TASK gives interstitial H near the interface of Si$_3$N$_4$ on the polar faces of Al$_{0.25}$Ga$_{0.75}$N (5.0 Å into the amorphous Si3N4 from interface 1, the metal face, (0001), of Al0.25Ga0.75N against Si3N4, bonded to 1 N at charge +1, bonded to 1 Si at charge -1) (remark: one site in one model; shallow levels aren't counted; its depth differs with its charge) an equilibrium trap charge state with the Fermi level at E$_v$ of Al$_{0.25}$Ga$_{0.75}$N of 1 e and an equilibrium charge state with E$_F$ at the conduction band edge of Al$_{0.25}$Ga$_{0.75}$N of -1 e.
PBE0-D3(BJ) gives gaseous W(CO)5(NH3) a dipole moment μ of 6.66 D, a highest occupied molecular orbital eigenvalue, ε$_{HOMO}$ of -6.26 eV, a theoretical HOMO–LUMO gap of 4.15 eV, a zero-point energy (ZPE) of 212.3 kJ mol⁻¹, a S°(298 K) of 493 J/(mol K) and an ω of the strongest IR band (harmonic) of 2043 cm-1.
r²SCAN-D4//ωB97X-D3(BJ) predicts that the product complex of the gas-phase protolysis Pt(MeCp)(CH3)3 + HI → Pt(CH3)3I + MeCpH (singlet; MeCpH: 1-methylcyclopentadiene) (remark: not checked against measurements) has a relative enthalpy at 298 K (vs. separated reactants) of -64.8 kJ mol⁻¹.
HSE06 predicts that an interstitial N$_2$ molecule in a-InGaZnO of composition In:Ga:Zn = 5:1:3 (at a site beside a void where it rests at charge 0 as an N2 molecule, with N bonded to Zn at 2.18 Å, and N bonded to In at 2.53 Å, Fermi level at the conduction band minimum, against N2 gas) (remark: a learned potential made the glass; not checked against measurements; without dispersion; one site in one model) has an E^f (q = 0) of 1.81 eV.